Computed values

- Mg2Ir2Li3Zn intermetallic (#21): r²SCAN (remark: doubtful: the cell and its end members may not have kept one structure) mixing energy relative to MgIrZn2 and MgIrLi2 in the I4/mmm structure -30.82 meV atom⁻¹